YCuPb [P6_3mc] was studied in PBEsol, where its heat of formation equals -0.45 eV atom⁻¹.
Li2RhSi [F-43m] was studied in r2SCAN, where its heat of formation equals -0.56 eV atom⁻¹.